Computed values

formula & space group & case & functional & remark & result & experiment \\
\hline
Na2LiAg3C6 & R32 & - & BEEF-vdW & - & hole mass (harmonic mean over directions) 1.852 m_e; median energy of the optical transitions 5.921 eV & - \\
davemaoite (calcium metasilicate) & Pm-3m & at 9 GPa & r²SCAN & - & hole mass (harmonic mean over directions) 0.867 m_e & - \\
ScSbIn2O6 & R3 & - & r²SCAN & - & hole mass (harmonic mean over directions) 3.882 m_e & - \\
Xe & Fm-3m & at 4.5 GPa & optB86b-vdW & - & hole mass (harmonic mean over directions) 0.756 m_e & - \\
monoclinic Pb$_{6}$STe$_{5}$ & C2/m & under biaxial strain of +2% in the (010) plane, other dimensions fixed & r²SCAN & - & hole mass (harmonic mean over directions) 0.173 m_e; energy relative to the unstrained cell 8.069 meV/atom; mean in-plane stress, positive in tension 1.869 GPa & - \\
zircon-type ytterbium arsenate & - & ε_[001] = +3%, uniaxial & MS0 & doubtful & hole mass (harmonic mean over directions) 2.616 m_e & - \\
hexagonal MgHCl & P6$_{3}$/mmc & - & GLLB-SC & - & hole mass (harmonic mean over directions) 1.112 m_e & - \\
Y3NbO7 & Pnma & - & PBEsol & - & hole mass (harmonic mean over directions) 3.132 m_e; shear modulus (Hill average) 76.88 GPa; Young's modulus (Hill average) 194.5 GPa; Poisson's ratio (Hill average) 0.265; longitudinal speed of sound in a polycrystal 6.624 km/s & Y3NbO7 (Fm-3m): Young's modulus 236 GPa \\
Pb$_{4}$Se$_{3}$Te & - & freestanding sheet & LDA & doubtful & hole mass (harmonic mean over directions) 0.113 m_e & - \\
hexagonal lithium disulfide & P6$_{3}$/mmc & - & PBEsol & - & hole mass (harmonic mean over directions) 0.788 m_e & - \\
cubic SiC$_{2}$N$_{4}$ & Pn-3m & +3% equibiaxial strain in (001) & r²SCAN & doubtful & hole mass (harmonic mean over directions) 0.885 m_e & - \\
monoclinic C$_{6}$H$_{8}$N$_{2}$O$_{2}$ & P2$_{1}$/c & at 4 GPa & r2SCAN+rVV10 & - & hole mass (harmonic mean over directions) 1.933 m_e & - \\
monoclinic Zn$_{2}$Mg$_{2}$BeSeTe$_{4}$ & Cm & - & optPBE-vdW & - & hole mass (harmonic mean over directions) 0.356 m_e & - \\
orthorhombic ScCd$_{2}$CuTe$_{4}$ & Aem2 & - & PBEsol & - & hole mass (harmonic mean over directions) 0.546 m_e; energy relative to the I-42m order 4.839 meV/atom & - \\
GeS2 & P21/c & on the lattice of SiS2 & rev-vdW-DF2 & - & hole mass (harmonic mean over directions) 0.657 m_e & - \\
Mg2CdZnO4 & P3m1 & - & PBEsol & - & hole mass (harmonic mean over directions) 0.918 m_e & - \\
monoclinic Si$_{3}$Ge$_{4}$ & C2/m & at 1 GPa & GFN1-xTB (tight binding) & - & hole mass (harmonic mean over directions) 0.167 m_e & - \\
orthorhombic CBrN & Pmmn & at 1.5 GPa & TASK & - & hole mass (harmonic mean over directions) 1.658 m_e & - \\
Zn3P2O8 & P-1 & -1.5% uniaxial strain along [010] & N12 & - & hole mass (harmonic mean over directions) 2.105 m_e & - \\
rhombohedral Y$_{2}$MgSiO$_{6}$ & R-3 & - & HSE06 & doubtful & hole mass (harmonic mean over directions) 1.868 m_e & - \\
Zr2N2O & I4/mmm & +2% biaxial strain in the (100) plane & SCAN+rVV10 & doubtful & hole mass (harmonic mean over directions) 0.784 m_e & - \\
BaSrTiSe4 & P21/m & - & PBEsol & - & hole mass (harmonic mean over directions) 0.809 m_e & - \\
monoclinic AlAgSe$_{2}$O$_{8}$ & C2/m & at 6 GPa & HLE17 & doubtful & hole mass (harmonic mean over directions) 2.321 m_e & - \\
SnPtS3Se & Pm & - & r2SCAN+rVV10 & - & hole mass (harmonic mean over directions) 0.627 m_e; median energy of the optical transitions 3.782 eV & - \\
rhombohedral Ti$_{2}$SnSrO$_{6}$ & R3 & - & PBEsol & - & hole mass (harmonic mean over directions) 1.148 m_e; shear modulus (Hill average) 39.32 GPa; Young's modulus (Hill average) 101.8 GPa; elastic constant C11 201.4 GPa; elastic constant C12 99.30 GPa & - \\
SnBi4S7 & Cm & -3% uniaxial strain along [100] & PBEsol & doubtful: the gap is so narrow that the bands may be inverted & hole mass (harmonic mean over directions) 0.297 m_e & - \\
triclinic C$_{6}$H$_{16}$B$_{2}$Cl$_{4}$N$_{2}$ & P-1 & +4.5% equibiaxial strain in (001) & r2SCAN+D3(BJ) & doubtful & hole mass (harmonic mean over directions) 4.685 m_e & - \\
orthorhombic SrBF$_{5}$ & Pmn2$_{1}$ & - & PBEsol & doubtful & hole mass (harmonic mean over directions) 8.423 m_e & - \\
Mg3Hg2Se5 & I-4m2 & +1.5% biaxial strain in the (001) plane, other dimensions held & r²SCAN & - & hole mass (harmonic mean over directions) 0.397 m_e; energy relative to the unstrained cell 3.948 meV/atom; mean in-plane stress, positive in tension 1.519 GPa & - \\
monoclinic C$_{5}$H$_{8}$NO$_{3}$PS & P2$_{1}$/c & - & r2SCAN+D4 & doubtful & hole mass (harmonic mean over directions) 4.930 m_e & - \\
triclinic C$_{30}$H$_{20}$OS & P-1 & - & HSE06+D3(BJ) & doubtful & hole mass (harmonic mean over directions) 2.807 m_e & - \\
monoclinic TaBiPb$_{2}$O$_{6}$ & C2/m & -1% equibiaxial strain in (100) & PBEsol & - & hole mass (harmonic mean over directions) 0.474 m_e; energy relative to the unstrained cell 2.647 meV/atom; mean in-plane stress, positive in tension -2.633 GPa & - \\